Within r²SCAN ΔSCF on r²SCAN+rVV10 geometries, a surface O atom (bonded to Si, and to Si of the adsorbate; 0.4 Å below the adsorbate-free surface's top heavy atom) beside the adsorbed product of the step O-H* + SiH2(NHtBu)2 → O-SiH2(NHtBu)* + tBuNH2 on OH-terminated amorphous SiO2 (4.1 OH nm⁻²) (coverage 0.69 per nm²) (remark: its lab check passed, but had no case like this; one small patch, and a learned potential made the glass; the surface is metastable, as it has a lower form; the product may have lower forms) is found to have a core-level O 1s binding energy (from the vacuum level of the adsorbate-free surface, calibrated to one measured line) of 538.03 eV, a core-level O 1s binding-energy shift (relative to the substrate's own line) of -0.17 eV, an initial-state part of the O 1s shift (relative to the substrate's own line) of -0.22 eV and a final-state (screening) part of the O 1s shift (relative to the substrate's own line) of 0.05 eV.